1. NaMg₂AlSeS₃ in Cm, biaxial ε∥ = +1%, (010) plane: HSE06 calculated minimum direct energy gap 4.171 eV, strain energy per atom 0.823 meV atom⁻¹, avg. in-plane stress (+ = tension) 0.609 GPa